Simulation summary

crystal	space group	method	result
Sn2TeSe	R3m	r2SCAN+rVV10	first-neighbor distance r(Sn–Se) 2.84 Å; first-neighbor distance r(Sn–Te) 2.96 Å
Eu(OH)2Br	P21/m	r2SCAN+rVV10	first-neighbor distance r(O–H) 0.97 Å; first-neighbor distance r(Eu–O) 2.36 Å; first-neighbor distance r(H–Br) 2.60 Å
K2MgMnCl6	R-3m	r2SCAN+U+rVV10	first-neighbor distance r(Mg–Cl) 2.44 Å; first-neighbor distance r(Mn–Cl) 2.49 Å; first-neighbor distance r(K–Cl) 3.49 Å
C28H16Cu2F8N2O10	P-1	r2SCAN+rVV10	first-neighbor distance r(Cu–O) 1.93 Å